First-principles data

Crystal, Space group, Case, Theory, Lattice constant a [Å], Lattice constant c [Å], Density [g/cm³], Mean distance to the nearest neighbour [Å], Shortest distance from Si to its first shell of neighbours [Å], Longest distance from Si to its first shell of neighbours [Å]
GeSi, P6₃mc, under biaxial strain of -4.5% in the (112̄0) plane, DFT (PBEsol), 3.824, 12.30, 4.136, 2.334, 2.324, 2.358